Calculations on the band of the C-H stretch of CH3 bonded to N (the lower in wavenumber of 2 such; one mode per cell) at the reacting site after the step N-H* + Hf(NEtMe)4 → N-Hf(NEtMe)3* + HNEtMe on (101) surface of α-cristobalite SiO2 with 4.9 NH2 groups per nm² (computational cell 1.6 nm² in area) with rev-vdW-DF2 (remark: such values missed their lab check in r2SCAN+rVV10; one of several forms of this termination; the product may have lower forms) yield a harmonic frequency of 2834 cm-1.

Calculations on the band of the Si-H stretch of SiH bonded to Si (one mode per cell) at the reacting site after the step SiH2CH3* → SiH* + CH4(g) (at two bonded surface atoms (Si-SiH2CH3 and Si-H)) on Si(110) covered with hydrogen except at the reacting site (computational cell 1.3 nm² in area) with rev-vdW-DF2 (remark: the product may have lower forms) yield a harmonic frequency of 1939 cm-1.

Calculations on the band of the N-H stretch of hydrogen-bonded NH2 bonded to two Si (the higher in wavenumber of 2 such; one mode per cell) at the reacting site before the step N-MoCl4* + NH3 → N-MoCl3(NH2)* + HCl (earlier: MoCl5 binds at N-H and loses Cl as HCl; one surface proton had also moved) on β-Si3N4(0001) with 6.0 NH2 and 6.0 NH per nm² (1.5 nm² cell) with DFT-PBEsol (remark: such values missed their lab check in r2SCAN+rVV10) yield a harmonic frequency of 2989 cm-1.

Calculations on a nitrogen–hydrogen defect pair (N_i–H_i) in 4H-SiC (4H polytype, charge 0, Cs symmetry, local vibrational mode: the highest of 8, mainly a stretch of C-H) with DFT-r2SCAN yield a harmonic vibrational frequency of 2965 cm-1, a harmonic vibrational frequency of the deuterated defect (H → D) of 2169 cm-1 and a harmonic frequency with ¹³C replacing one ¹²C atom 1.09 Å from the defect's H of 2957 cm-1.

Calculations on carbon at the oxygen position in alpha-Al2O3 (charge +3, C1 symmetry, local vibrational mode: the 2nd highest of 2, an asymmetric O-C-O stretch) with RPBE at r2SCAN's lattice (remark: its lab check passed, but had no case like this; may lie within the host's longitudinal optical band) yield a harmonic vibrational frequency of 909 cm-1.

Calculations on a silicon–niobium defect pair (Si_Hf–Nb_Hf) in monoclinic HfO2 (charge +1, C1 symmetry, local vibrational mode: the 2nd highest of 2, mainly a stretch of O-Si) with HSE06 at r2SCAN's lattice (remark: its lab check passed, but had no case like this; may lie within the host's longitudinal optical band) yield a harmonic vibrational frequency of 872 cm-1.

With rev-vdW-DF2, we obtain for the band of the C-H stretch of CH3 bonded to N (the 2nd highest in wavenumber of 5 such; 4 modes per cell) at the reacting site after the step Hf(NMe2)4 → Hf(NMe2)3* + NMe2* on bare Ru(0001) (1.0 nm² cell) (remark: such values missed their lab check in r2SCAN+rVV10; the product may have lower forms) an intensity-weighted ⟨ν̃_harm⟩ of 2880 cm-1.